First-principles data

Task: estimate the HSE06 on r2SCAN geometries result for S substituting for C at the Si core of a 90° Shockley partial in cubic silicon carbide (SiC) (F4̄3m) (Burgers vector 1/6⟨112⟩, line along ⟨110⟩, glide plane (111), core structure: glide set, with the double-period reconstruction, one defect per 12.3 Å of line) (remark: the same calculation in r2SCAN missed its lab check in Si).
Answer: binding energy to the dislocation (positive if they attract, charge +2) 1.21 eV